Calculated properties

pristine Ta(110), surface Ta atom (bonded to 10 Ta, and to F and S of the adsorbate; level with the adsorbate-free surface's top heavy atom; one of 2 alike) beside reacted SF6 (split into FS (on Ta) and 5 × F (on Ta)), coverage = 0.81/nm2 | RPBE ΔSCF on r2SCAN+rVV10 geometries (remark: its lab check passed, but had no case like this; other products may be lower) | E_B(Ta 4f7/2) (E_F = 0, calibrated to one experimental line): 22.21 eV | Ta 4f7/2 core-level shift with respect to the substrate line: 0.64 eV